Calculated properties

formula; space group; system; method; approximate percentage of the projected density of states at EF on Al atoms [%]; approximate percentage of the projected density of states at EF on In atoms [%]
cubic aluminum; Fm-3m, No. 225; In randomly substituted for Al, defect-to-lattice-site ratio 5.8:100; r2SCAN on PBEsol geometries; 83; 17